First-principles data

- 4H-cadmium(II) iodide, two-dimensional crystal, 3-layer slab: DFT (LDA) VBM depth below vacuum 6.28 eV
- D023 zirconium trialuminide, (1 0 0) surface, 4.0 Å thick film: DFT-PBEsol WF 4.00 eV; vs experiment: ZrAl3 (phase not stated): work function 3.31 eV (1400 K, approximate)